DFT results

RPBE on r2SCAN+rVV10 geometries predicts that a shorted capacitor of polar (Pca21) HfO2 (001) between W(110) electrodes (8 cation planes thick, bcc W strained to fit the film, abrupt single-domain model, polarization counted from cubic fluorite, polarized from bottom to top, with one O moved from the film's outermost layer into the electrode at the bottom interface, one per 79 Å², neutral cell) (remark: the same calculation in r2SCAN+rVV10 missed its lab check) has a film-to-electrode O transfer energy ΔE of 3.54 eV.
RPBE on r2SCAN+rVV10 geometries predicts that a shorted HfO$_{2}$ FeCAP (Pca21 phase, (001) orientation) with IrAl(110) on both sides (8 cation planes thick, CsCl-type IrAl strained to fit the film, abrupt single-domain model, polarization counted from cubic fluorite, polarized from bottom to top, with one O moved from the film's outermost layer into the electrode at the bottom interface, one per 79 Å², neutral cell) (remark: the same calculation in r2SCAN+rVV10 missed its lab check) has a film-to-electrode O transfer energy ΔE of 3.69 eV.
PBEsol with a finer k-mesh on r2SCAN+rVV10 geometries predicts that a short-circuited Cu(111)/Hf$_{0.5}$Zr$_{0.5}$O$_{2}$(001)/Cu(111) capacitor with a polar Pca2_1 film (8 cation planes thick, ordered alloy, fcc Cu strained to fit the film, abrupt single-domain model, polarization counted from cubic fluorite, polarized from bottom to top, with one O moved from the film's outermost layer into the electrode at the top interface, one per 79 Å², neutral cell) (remark: the same calculation in r2SCAN+rVV10 missed its lab check) has a film-to-electrode O transfer energy ΔE of 3.66 eV.
PBEsol on r2SCAN+rVV10 geometries gives an MFM capacitor at 0 V (ferroelectric: Pca21 HfO$_{2}$ (001), both electrodes: Si-terminated MoSi$_{2}$ (001)) (8 cation planes thick, tetragonal MoSi2 strained to fit the film, abrupt single-domain model, polarization counted from cubic fluorite, polarized from bottom to top, with one O moved from the film's outermost layer into the electrode at the top interface, one per 52 Å², neutral cell) (remark: the same calculation in r2SCAN+rVV10 missed its lab check) a film-to-electrode O transfer energy ΔE of 4.17 eV.
RPBE on r2SCAN+rVV10 geometries gives a short-circuited Nb(110)/Hf$_{0.5}$Zr$_{0.5}$O$_{2}$(001)/Nb(110) capacitor with a polar Pca2_1 film (8 cation planes thick, ordered alloy, bcc Nb strained to fit the film, abrupt single-domain model, polarization counted from cubic fluorite, polarized from bottom to top, with one O moved from the film's outermost layer into the electrode at the bottom interface, one per 79 Å², neutral cell) (remark: the same calculation in r2SCAN+rVV10 missed its lab check) a film-to-electrode O transfer energy ΔE of 1.37 eV.
r2SCAN+rVV10 gives a short-circuited Pt(110)/ZrO$_{2}$(001)/Pt(110) capacitor with a polar Pca2_1 film (8 cation planes thick, fcc Pt strained to fit the film, abrupt single-domain model, polarization counted from cubic fluorite, polarized from bottom to top, with one O moved from the film's outermost layer into the electrode at the top interface, one per 80 Å², neutral cell) (remark: this method missed its lab check; the electrode is strained by up to 5.3%; an electrode reconstructed; the defect may be spread over several sites; includes a change in the film far from the defect) a film-to-electrode O transfer energy ΔE of 3.08 eV.
LDA on r2SCAN+rVV10 geometries predicts that a shorted capacitor of polar (Pca21) Hf0.5Zr0.5O2 (001) between Ti-ended TiC(111) electrodes (8 cation planes thick, ordered alloy, rock-salt TiC strained to fit the film, abrupt single-domain model, polarization counted from cubic fluorite, polarized from bottom to top, with one O moved from the film's outermost layer into the electrode at the bottom interface, one per 79 Å², neutral cell) (remark: the same calculation in r2SCAN+rVV10 missed its lab check; an electrode reconstructed; the defect may be spread over several sites; the film became distorted at an interface) has a film-to-electrode O transfer energy ΔE of 0.98 eV.
RPBE on r2SCAN+rVV10 geometries gives a short-circuited Zr(0001)/Hf$_{0.5}$Zr$_{0.5}$O$_{2}$(001)/Zr(0001) capacitor with a polar Pca2_1 film (8 cation planes thick, ordered alloy, hcp Zr strained to fit the film, abrupt single-domain model, polarization counted from cubic fluorite, polarized from bottom to top, with one O moved from the film's outermost layer into the electrode at the top interface, one per 79 Å², neutral cell) (remark: the same calculation in r2SCAN+rVV10 missed its lab check; the electrode is strained by up to 6.6%; an electrode reconstructed) a film-to-electrode O transfer energy ΔE of 0.01 eV.